Task: estimate the r²SCAN result for Al₅NP₄ (space group #160).
Answer: density 2.462 g/cm³, mean distance to the nearest neighbour 2.223 Å, lattice constant a 3.728 Å, lattice constant c 45.88 Å and mean distance from the Al site to its first shell of neighbours 2.283 Å

Task: estimate the HSE06 result for LiScNiSi (space group F-43m) (+2.4% biaxial strain in the (001) plane).
Answer: density 4.267 g/cm³, mean distance to the nearest neighbour 2.598 Å, shortest distance from Si to its first shell of neighbours 2.598 Å, longest distance from Si to its first shell of neighbours 2.598 Å and strain normal to the (001) plane -1.641 %

Task: estimate the r²SCAN result for ordered CdS₀.₂₅Te₀.₇₅ (space group #121).
Answer: density 5.519 g/cm³, mean distance to the nearest neighbour 2.672 Å, lattice constant a 6.391 Å, lattice constant c 12.74 Å and mean distance from Cd to its 4 nearest neighbours 2.768 Å

Q: What does r²SCAN give for ordered AlAs₀.₇₅Sb₀.₂₅ (space group #156)?
A: The density is 3.859 g/cm³, the mean distance to the nearest neighbour is 2.487 Å, the lattice constant a is 4.091 Å, the lattice constant c is 13.49 Å and the mean distance from the Al site to its 4 nearest neighbours is 2.515 Å.